Na<sub>2</sub>ZnSnSe<sub>4</sub> (space group I-42m)
functional: MS-PBEl
formation energy from the elements: -0.74 eV/atom

Sc4ZrTaCo6 (space group I4/mmm)
functional: AM05
remark: doubtful: it includes the strain energy of another functional's geometry
formation energy from the elements: -0.28 eV/atom

Pb<sub>2</sub>AgCuS<sub>2</sub>F<sub>2</sub> (space group P-4m2)
functional: DFT-PBEsol
formation energy from the elements: -1.01 eV/atom

C<sub>4</sub>H<sub>10</sub>F<sub>4</sub>SnS<sub>2</sub> (space group P2<sub>1</sub>/c)
functional: r²SCAN+rVV10+SOC
formation energy from the elements: -0.79 eV/atom